Within PET-OMat-S (machine-learned potential), tetragonal AuZrSc₄ (P4/mmm, no. 123) (remark: without LO-TO splitting) is found to have a highest phonon wavenumber at q = 0 (without LO–TO splitting) of 205 1/cm. Within MACE-MPA-0 (machine-learned potential), UNi2P2 (P4/nmm) (remark: without LO-TO splitting) is found to have a highest phonon wavenumber at q = 0 (without LO–TO splitting) of 352 1/cm.